| Crystal | System | Method | Remark | E_seg at the most favorable segregation site, relative to a substitutional site in bulk Ru (negative if bound) [eV] |
|---|---|---|---|---|
| Co in hcp Ru at the symmetric tilt grain boundary with boundary plane (11-21) and rotation axis [1-100] | one impurity atom per 0.84 nm² | DFT-r2SCAN | this method missed its lab check | -0.39 |